DFT results

r2SCAN-L run on In2GaAs3 (space group C2/m), at 3 GPa finished: calculated electronic band gap = 0.00 eV
rev-vdW-DF2 run on Si2C3 (space group R3m), at 6 GPa finished: calculated electronic band gap = 0.00 eV
DSH run on C14H8N2Se3 (space group No. 29) finished: calculated electronic band gap = 2.70 eV
RS-DDH run on AlB4N5 (space group No. 119), biaxial ε∥ = -1%, (100) plane finished: calculated electronic band gap = 5.28 eV
HSE06 run on Mg3Hg4Se2Te5 (space group R3m), at 6 GPa finished: calculated electronic band gap = 0.79 eV
GGA-PBEsol run on CdAlInS2Te2 (space group No. 5) finished: calculated electronic band gap = 1.11 eV
LDA run on GeIF3 (space group No. 36), under 3 GPa pressure finished: calculated electronic band gap = 1.99 eV
OFR2 run on cobalt nickel phosphide (CoNiP) (space group No. 129) finished: calculated electronic band gap = 0.00 eV
GGA-PBEsol run on intermetallic Ta5Mo (space group No. 65) finished: calculated electronic band gap = 0.00 eV
CAM-B3LYP run on calcium aluminum telluride (CaAl2Te4) (space group No. 97), biaxial ε∥ = +3%, (110) plane finished: calculated electronic band gap = 4.64 eV
HSE06 run on intermetallic La6Co2Mn (space group No. 162) finished: calculated electronic band gap = 0.00 eV
vdW-DF-cx run on hexagonal Sb2Te, shear strain of +1.5% between the [11-20] and [1-100] directions finished: calculated electronic band gap = 0.00 eV
PBEsol+DMFT run on titanium manganese oxide (TiMnO4) (space group No. 14), biaxial ε∥ = +2%, (001) plane finished: calculated electronic band gap = 1.71 eV
M06 run on C6H8O4 (space group No. 1) finished: calculated electronic band gap = 5.63 eV
r²SCAN run on vanadium molybdenum carbide (VMo2C2) (space group No. 166) finished: calculated electronic band gap = 0.00 eV
r²SCAN run on indium copper titanium chloride (InCuTiCl6) (space group No. 149), (0001) in-plane biaxial strain of +1.5%, no out-of-plane cell relaxation finished: calculated electronic band gap = 0.35 eV
N12 run on Bi3As5Te6 (space group Pm) finished: calculated electronic band gap = 0.00 eV
optB88-vdW run on CSe2 (space group No. 136), under 0.5 GPa pressure finished: calculated electronic band gap = 1.89 eV
HSE06+D3 run on GeCl2F3I (space group Cmce) (remark: doubtful: it relaxed to a cell whose proportions differ from the given one's by over 8%) finished: calculated electronic band gap = 3.35 eV
DSH run on KAt (space group No. 225) finished: calculated electronic band gap = 5.25 eV
M06-2X run on Cu3NO3Se (space group No. 161) finished: calculated electronic band gap = 4.97 eV
r²SCAN run on cadmium scandium tin oxide (CdSc2SnO6) (space group No. 146) finished: calculated electronic band gap = 3.27 eV
r2SCAN+SOC run on intermetallic Mg4CoCu3 (space group No. 123) finished: calculated electronic band gap = 0.00 eV
HSEsol run on Heusler NbCo2Al (space group No. 225) finished: calculated electronic band gap = 0.00 eV
HSEsol run on D022 TiAl3 finished: calculated electronic band gap = 0.00 eV [experiment: TiAl3 (phase not stated): band gap = 0 eV (metallic, no gap)]
HSE06 run on A15 V3Ge, shear strain of +3.38% between the [001] and [110] directions finished: calculated electronic band gap = 0.00 eV [experiment: unstrained V3Ge (A15, Pm-3n): band gap = 0 eV (a metal, no gap)]
HSE06 run on ordered KIn0.5Ga0.5Te2 (space group No. 82), ordered, space group I-4, 100% unlike pairs finished: calculated electronic band gap = 2.09 eV
PBEsol+DMFT run on PVO4 (space group No. 63) finished: calculated electronic band gap = 1.74 eV
DD-r2SCANH run on C8H2Cl4O4 (space group No. 12) finished: calculated electronic band gap = 6.34 eV
r²SCAN run on Ge3Si2C (space group No. 8), (001) in-plane biaxial strain of +2%, no out-of-plane cell relaxation finished: calculated electronic band gap = 0.00 eV
PBEsol+DMFT run on Ti2VIr2CoAl2 (space group No. 82) finished: calculated electronic band gap = 0.00 eV
HSE06 run on magnesium tin carbide (MgSn3C) (space group No. 221) finished: calculated electronic band gap = 0.00 eV